Computed values

We ran HSE06 on a (001) film of Ni2Al5 (about 10 Å thick, with Ga for the outermost Al) and found that its calculated band gap is 0.00 eV.